| compound | symmetry | method | remark | result |
|---|---|---|---|---|
| Sc3SnO | Pm-3m | r²SCAN | - | Poisson's ratio (Hill average) 0.365; longitudinal speed of sound in a polycrystal 5.430 km/s; transverse speed of sound in a polycrystal 2.506 km/s; elastic Debye temperature 323.5 K |
| cubic perovskite cesium cadmium chloride | - | PBEsol | - | Poisson's ratio (Hill average) 0.304; longitudinal speed of sound in a polycrystal 3.711 km/s; transverse speed of sound in a polycrystal 1.971 km/s; elastic Debye temperature 215.3 K |
| TaRuPtNi | Pmmm | PBEsol | - | Poisson's ratio (Hill average) 0.285; longitudinal speed of sound in a polycrystal 5.434 km/s; transverse speed of sound in a polycrystal 2.980 km/s; elastic Debye temperature 411.7 K |
| B2 MgSc | #221 | r²SCAN | - | Poisson's ratio (Hill average) 0.240 |
| WNi3 intermetallic | #223 | PBEsol | - | Poisson's ratio (Hill average) 0.401; longitudinal speed of sound in a polycrystal 5.212 km/s; transverse speed of sound in a polycrystal 2.119 km/s; elastic Debye temperature 314.7 K |
| RuIr7 intermetallic | #225 | BLYP | - | Poisson's ratio (Hill average) 0.242; longitudinal speed of sound in a polycrystal 5.199 km/s; transverse speed of sound in a polycrystal 3.032 km/s; elastic Debye temperature 403.9 K |
| TaWAl2 intermetallic | #6 | PBEsol | - | Poisson's ratio (Hill average) 0.305; longitudinal speed of sound in a polycrystal 5.129 km/s; transverse speed of sound in a polycrystal 2.718 km/s; elastic Debye temperature 361.3 K |
| TiNbMg intermetallic | #44 | PBEsol | - | Poisson's ratio (Hill average) 0.282; longitudinal speed of sound in a polycrystal 5.760 km/s; transverse speed of sound in a polycrystal 3.174 km/s; elastic Debye temperature 401.8 K |
| Ti2Cu5Pd intermetallic | #139 | PBEsol | - | Poisson's ratio (Hill average) 0.390; longitudinal speed of sound in a polycrystal 4.988 km/s; transverse speed of sound in a polycrystal 2.118 km/s; elastic Debye temperature 302.2 K |
| ScNbRh4 intermetallic | #216 | optPBE-vdW | - | Poisson's ratio (Hill average) 0.314; longitudinal speed of sound in a polycrystal 5.770 km/s; transverse speed of sound in a polycrystal 3.007 km/s; elastic Debye temperature 396.0 K |
| strontium hafnium oxide (Sr6HfO8) | #225 | PBEsol | - | Poisson's ratio (Hill average) 0.240; longitudinal speed of sound in a polycrystal 5.659 km/s; transverse speed of sound in a polycrystal 3.311 km/s; elastic Debye temperature 424.6 K |
| ZnRuGa intermetallic | #47 | PBEsol | - | Poisson's ratio (Hill average) 0.301; longitudinal speed of sound in a polycrystal 5.277 km/s; transverse speed of sound in a polycrystal 2.813 km/s; elastic Debye temperature 367.8 K |
| AgCuAl2 intermetallic | #8 | PBEsol | - | Poisson's ratio (Hill average) 0.386; longitudinal speed of sound in a polycrystal 4.825 km/s; transverse speed of sound in a polycrystal 2.077 km/s; elastic Debye temperature 284.9 K |
| gadolinium rubidium thallium sulfide (Gd3RbTl2S6) | #12 | HSE06 | - | Poisson's ratio (Hill average) 0.253; longitudinal speed of sound in a polycrystal 3.713 km/s; transverse speed of sound in a polycrystal 2.137 km/s; elastic Debye temperature 234.5 K |
| magnesium zirconium oxide (Mg6ZrO8) | #225 | PBEsol | - | Poisson's ratio (Hill average) 0.215; longitudinal speed of sound in a polycrystal 8.164 km/s; transverse speed of sound in a polycrystal 4.917 km/s; elastic Debye temperature 739.2 K |
| TiRh7 intermetallic | #225 | vdW-DF3-opt1 | - | Poisson's ratio (Hill average) 0.256; longitudinal speed of sound in a polycrystal 6.457 km/s; transverse speed of sound in a polycrystal 3.700 km/s; elastic Debye temperature 510.8 K |
| Yb6LuScO2 | Fm-3m | PBEsol | - | Poisson's ratio (Hill average) 0.260; longitudinal speed of sound in a polycrystal 3.126 km/s; transverse speed of sound in a polycrystal 1.781 km/s; elastic Debye temperature 209.6 K |
| half-Heusler ScNiSb | - | r²SCAN | - | Poisson's ratio (Hill average) 0.231; longitudinal speed of sound in a polycrystal 5.620 km/s; transverse speed of sound in a polycrystal 3.324 km/s; elastic Debye temperature 412.6 K |
| antiperovskite Sr3NSb | #221 | PBEsol | - | Poisson's ratio (Hill average) 0.178; longitudinal speed of sound in a polycrystal 4.655 km/s; transverse speed of sound in a polycrystal 2.912 km/s; elastic Debye temperature 317.6 K |
| PbNbO3 | Pm-3m | PBEsol | - | Poisson's ratio (Hill average) 0.418 |
| VIrSn | F-43m | PBEsol | - | Poisson's ratio (Hill average) 0.366; longitudinal speed of sound in a polycrystal 4.799 km/s; transverse speed of sound in a polycrystal 2.208 km/s; elastic Debye temperature 281.6 K |
| Gd6Ga2CO | #225 | PBEsol | - | Poisson's ratio (Hill average) 0.227; longitudinal speed of sound in a polycrystal 4.290 km/s; transverse speed of sound in a polycrystal 2.550 km/s; elastic Debye temperature 301.2 K |
| BaPt4Cd | F-43m | HSE06 | - | Poisson's ratio (Hill average) 0.341; longitudinal speed of sound in a polycrystal 3.703 km/s; transverse speed of sound in a polycrystal 1.817 km/s; elastic Debye temperature 225.9 K |
| tantalum rhodium germanide (TaRhGe) | #216 | LDA | - | Poisson's ratio (Hill average) 0.335; longitudinal speed of sound in a polycrystal 5.195 km/s; transverse speed of sound in a polycrystal 2.588 km/s; elastic Debye temperature 337.2 K |
| half-Heusler VCoGe | - | PBEsol | - | Poisson's ratio (Hill average) 0.291; longitudinal speed of sound in a polycrystal 6.561 km/s; transverse speed of sound in a polycrystal 3.564 km/s; elastic Debye temperature 497.6 K |
| NaSrZnBi intermetallic | #216 | vdW-DF2 | - | Poisson's ratio (Hill average) 0.271; longitudinal speed of sound in a polycrystal 2.812 km/s; transverse speed of sound in a polycrystal 1.575 km/s; elastic Debye temperature 163.4 K |
| Ag4LaY intermetallic | #216 | PBEsol | - | Poisson's ratio (Hill average) 0.369; longitudinal speed of sound in a polycrystal 3.623 km/s; transverse speed of sound in a polycrystal 1.653 km/s; elastic Debye temperature 199.8 K |
| V2Cu3Pd3 intermetallic | #21 | PBEsol | not the ground state | Poisson's ratio (Hill average) 0.324; longitudinal speed of sound in a polycrystal 5.550 km/s; transverse speed of sound in a polycrystal 2.834 km/s; elastic Debye temperature 402.2 K |
| platinum indium gallium germanide (Pt4InGa3Ge4) | #215 | PBEsol | - | Poisson's ratio (Hill average) 0.406; longitudinal speed of sound in a polycrystal 3.896 km/s; transverse speed of sound in a polycrystal 1.548 km/s; elastic Debye temperature 198.7 K |
| barium hafnium tantalum oxide (Ba2HfTaO6) | #225 | PBEsol | - | Poisson's ratio (Hill average) 0.278; longitudinal speed of sound in a polycrystal 5.948 km/s; transverse speed of sound in a polycrystal 3.299 km/s; elastic Debye temperature 454.9 K |
| Y2InSn | Amm2 | PBEsol | - | Poisson's ratio (Hill average) 0.266; longitudinal speed of sound in a polycrystal 4.325 km/s; transverse speed of sound in a polycrystal 2.442 km/s; elastic Debye temperature 269.8 K |
| AlVO4 | F-43m | PBEsol+U | - | Poisson's ratio (Hill average) 0.393; longitudinal speed of sound in a polycrystal 8.348 km/s; transverse speed of sound in a polycrystal 3.510 km/s; elastic Debye temperature 427.7 K |